Simulation summary

NaCa4B3N6 [Im-3m]
functional: r2SCAN meta-GGA
mean phonon thermal conductivity κph at a temperature of 300 K: 3.635 W/m·K
directionally averaged lattice thermal conductivity at 300 K without isotope scattering: 3.651 W/m·K

ordered Sn₀.₇₅Ge₀.₂₅O₂ [#65]
functional: PET-OMAD-S (machine-learned potential)
mean phonon thermal conductivity κph at a temperature of 300 K: 24.57 W/m·K
directionally averaged lattice thermal conductivity at 300 K without isotope scattering: 25.62 W/m·K

BN [P-6m2], at 1.5 GPa
functional: r2SCAN+rVV10
remark: doubtful: two programs disagree under rev-vdW-DF2
mean phonon thermal conductivity κph at a temperature of 300 K: 275.5 W/m·K
phonon thermal conductivity κph in the plane normal to c at 300 K: 408.3 W/m·K
lattice thermal conductivity κL along c at 300 K: 9.883 W/m·K
directionally averaged lattice thermal conductivity at 300 K without isotope scattering: 339.9 W/m·K
measured: BN (cubic, F-43m) at ambient pressure: thermal conductivity 6 W/(cm K), or 600 W/(m K) (300 K); BN (hexagonal, P63/mmc) at ambient pressure: thermal conductivity 1.7 W/(m K) (polycrystal, along c, 298 K, pyrolytic BN, textured); BN (phase not stated) at ambient pressure: thermal conductivity 390 W/(m K) (polycrystal, in the basal plane, 300 K, pyrolytic, 4.4% porosity)

monoclinic zirconium oxide [#14]
functional: PET-OMat-S (machine-learned potential)
mean phonon thermal conductivity κph at a temperature of 300 K: 8.339 W/m·K
directionally averaged lattice thermal conductivity at 300 K without isotope scattering: 8.411 W/m·K
measured: thermal conductivity 7.1 W/(m K) (monoclinic, ceramic, 298 K, undoped)